NbS2, sheet, bilayer, one layer rotated by 180°, S directly above Nb / LDA / work function φ 6.32 eV
triclinic Nb2Mo2W2IrPt (P1), superlattice period 2 + 2 / PW91 (remark: doubtful: it includes the strain energy of another functional's geometry) / formation energy per atom -0.18 eV per atom
monoclinic ZrSnSe2S2 (P2/m), superlattice period 2 + 2 / PBE+D3(BJ) / formation energy per atom -0.91 eV per atom
orthorhombic ordered GaP0.75As0.25 (Amm2) / PBE / m_h* (harmonic average over directions) 0.159 m_0
rhombohedral ordered NiSe0.5S0.5 (R3m), superlattice period 2 + 2 / PET-OMat-S (machine-learned potential) / formation energy per atom -0.31 eV per atom
monoclinic ordered Ti0.5Zr0.5N (C2/m) / PET-OMat-S (machine-learned potential) / V/N 11.0 A^3/atom
ZnHfO3 (R-3c) / mBJ / average electron effective mass 0.46 m_0
orthorhombic MnFeCoNi (Pmmn), superlattice period 1 + 1 / r2SCAN / density of states within about 0.4 eV of the Fermi energy 0.757 states/eV per atom / degree of spin polarisation around E_F -58.67 % / maximum site-projected spin moment 3.395 μ_B
trigonal ordered Hf0.5Zr0.5STe0.5Se0.5 (P3m1), superlattice period 4 + 4 / PBE+D3(BJ) / computed band-gap energy 0.00 eV
orthorhombic ZrTaMo (Cmmm), superlattice period 1 + 1 / SevenNet-0 (machine-learned potential) / B_0 151 GPa
NiAuZn2 (P4/mmm) / MACE-MPA-0 (machine-learned potential) / B_0 128 GPa
BaSrHfSnO6 (R-3m), 2 + 2 superlattice / r2SCAN / density ρ 7.346 g/cm3 / average distance from each atom to its closest neighbor 2.223 angstrom / lattice parameter a 5.825 angstrom / lattice parameter c 28.53 angstrom / mean nearest-neighbour (NN) distance of hafnium for a coordination number of 6 2.062 angstrom / mean nearest-neighbour (NN) distance of tin for a coordination number of 6 2.056 angstrom
rhombohedral CoNiSi4 (R-3m) / PBEsol / V/N 12.7 A^3/atom
orthorhombic ordered Si0.5Ge0.5 (Pmma), superlattice period 2 + 2 / r2SCAN / V/N 21.3 A^3/atom
monoclinic ordered Ta0.5Nb0.5Sb2 (P2/c), superlattice period 2 + 2 / WC / V/N 22.6 A^3/atom
hexagonal Fe2SbTe (P-6m2) / HSE06 / maximum site-projected spin moment 2.526 μ_B
hexagonal ordered Mo0.5W0.5SSe (P-6m2), superlattice period 1 + 1 / PBE+D3(BJ) (remark: doubtful) / average electronic part of the relative permittivity 13.32 / long-wavelength refractive index n_∞ averaged over polarisation directions 3.649
FeCoNi (P3m1) / r2SCAN (remark: doubtful: it includes the strain energy of another functional's geometry) / formation energy per atom 0.02 eV per atom
Ti2MoWC2 (P3m1), 1 + 1 superlattice / LDA / density of states within about 0.4 eV of the Fermi energy 0.550 states/eV per atom
tetragonal ordered Rb0.5K0.5Cl (P4/mmm), superlattice period 2 + 2 / PET-OMAD-S (machine-learned potential) / Hill shear modulus 10.71 GPa / modulus of elasticity (Hill average) 27.36 GPa / Poisson's ratio ν_H in the Hill approximation 0.277 / polycrystalline P-wave velocity 3.446 km/s / polycrystalline transverse sound velocity 1.914 km/s / Debye temperature from elastic constants 209.6 K [observed: Rb0.5K0.5Cl (alloy, rock salt, Fm-3m): shear modulus = 8.34 GPa (300 K, Hill average from single-crystal constants, resonance), Poisson's ratio = 0.288 (300 K, Hill average from single-crystal constants, resonance), longitudinal speed of sound = 3.393 km/s (300 K, Hill average from single-crystal constants, resonance), transverse speed of sound = 1.851 km/s (300 K, Hill average from single-crystal constants, resonance), Debye temperature = 191 K (300 K, from elastic constants, Hill average from single-crystal constants, resonance)]
Y3SiGeF (P-4m2), 2 + 2 superlattice / PBEsol / V/N 22.9 A^3/atom
ordered In0.5Ga0.5S, sheet, 2L, θ = 0°, S-over-hollow registry / PBE+D3(BJ) (remark: doubtful) / electron affinity 4.29 eV
hexagonal ordered Rb0.5Li0.5Se (P6_3/mmc) / PBE+D3(BJ) / average electron effective mass 0.63 m_0
tetragonal BiOCl (P4/nmm) / PBE / computed band-gap energy 2.62 eV [observed: band gap = 3.2 eV (approximate value)]